Simulation summary

Formula  Space group  Theory  Result
NiPt3O8  R-3m  r2SCAN+rVV10 shifted to the HSE06 gap  refractive index at 589 nm (E ⊥ c) 3.82; real part of the refractive index for E ∥ c at 589 nm 2.40
NH4FeBP2O8(OH)  P21/c  r2SCAN+U  electric field gradient V_zz at N -0.76 ×10²¹ V/m²; N quadrupolar asymmetry parameter η_Q 0.97; magnitude of the N quadrupole coupling constant 0.378 MHz; highest nuclear quadrupole resonance frequency of nitrogen 0.375 MHz; electric field gradient V_zz at Fe -2.29 ×10²¹ V/m²; Fe quadrupolar asymmetry parameter η_Q 0.40
Hg3SbI3  Pm  r2SCAN+rVV10  electron occupation of the 5p subshell per iodine atom 5.5; band center ε_5p − E_VBM of occupied I states -1.95 eV
Mo5SiP2  Immm  r²SCAN  Fermi-level DOS projected onto Mo 4d orbitals (per eV per Mo atom) 0.83; Fermi-level DOS projected onto Si 3p orbitals (per eV per Si atom) 0.13; Fermi-level DOS projected onto P 3p orbitals (per eV per P atom) 0.066
Th2Ga  I4/mcm  r²SCAN  Fermi-level DOS projected onto Th 6d orbitals (per eV per Th atom) 0.73; Fermi-level DOS projected onto Th 5f orbitals (per eV per Th atom) 0.21; Fermi-level DOS projected onto Ga 4s orbitals (per eV per Ga atom) 0.047; Fermi-level DOS projected onto Ga 4p orbitals (per eV per Ga atom) 0.44
Cu3TiS4  P-43m  r²SCAN  Fermi-level DOS projected onto Cu 3d orbitals (per eV per Cu atom) 1.01; Fermi-level DOS projected onto Ti 3d orbitals (per eV per Ti atom) 0.52; Fermi-level DOS projected onto S 3p orbitals (per eV per S atom) 0.81
Ni2Pd9Zn  P4/mmm  r²SCAN  electron occupation of the 3d subshell per nickel atom 8.7; occupied Ni 3d band centre relative to E_F -1.92 eV; electron occupation of the 4d subshell per palladium atom 9.3; occupied Pd 4d band centre relative to E_F -2.80 eV; electron occupation of the 3d subshell per zinc atom 10; occupied Zn 3d band centre relative to E_F -7.02 eV
KAgOsBr6  P312  HSE  calculated direct band gap 1.30 eV
C14H42CdN4O16  C2  r2SCAN+rVV10  effective hole mass parallel to b 4.1 mₑ; hole effective mass along the a axis 4.2 mₑ
Ca2P2O7  C2/m  r²SCAN  elastic constant C11 210 GPa; elastic constant C12 47.3 GPa; elastic constant C13 67.3 GPa; elastic constant C22 150 GPa; elastic constant C23 87.0 GPa; elastic constant C33 138 GPa
BaAu2Te2S6  P-1  r2SCAN+rVV10 shifted to the HSE06 gap  static refractive index n(0) 2.60; optical permittivity ε_opt 6.78; real part of the complex refractive index at 589 nm 2.93; optical birefringence (λ → ∞) 0.292; birefringence (λ = 589 nm) 0.528; absorption threshold for vertical transitions at α = 1 μm⁻¹ 2.73 eV
GeIr2Se5  P2/m  r2SCAN+rVV10  calculated V(∂E_g^dir/∂V) 3.18 eV; inverse volume compressibility 39.4 GPa